Calculated properties

Q: What does PBEsol give for neutral antisite Cu on the Pd sublattice (next to 3 Cu, 5 In and 3 Ni) in PdNiCuIn$_2$ (P3m1) (simulation box of 30 atoms)?
A: The electronic DOS in a window of about ±0.4 eV centered on the Fermi energy is 0.488 states/eV per atom.

Q: What does r2SCAN give for the point defect N_O (site 4 of 4) in RbSO₄F (P1̄) (1/16 substitution)?
A: The calculated largest E$_g$ near the Fermi energy is 2.692 eV and the calculated HOMO-LUMO gap is 2.615 eV.